Calculated properties

| Formula | Method | Remark | log10(k_f/s⁻¹) at 200 °C | log10(k_f/s⁻¹) at 300 °C | log10(k_f/s⁻¹) at 400 °C | log10(k_rev/s⁻¹) at 300 °C, per site at unit coverages | log10 of the reactive sticking probability at 300 °C |
|---|---|---|---|---|---|---|---|
| H-elimination step cyclo[CH(CH2CH3)CH2CH2CH2CH2CH2]* → cyclo[C(CH2CH3)CH2CH2CH2CH2CH2]* + H* on an Mo(321) slab | harmonic transition-state theory on optB88-vdW//rev-vdW-DF2 | the same calculation in rev-vdW-DF2 missed its lab check on barriers | 4.9 | 6.3 | 7.2 | 2.0 | -2.0 |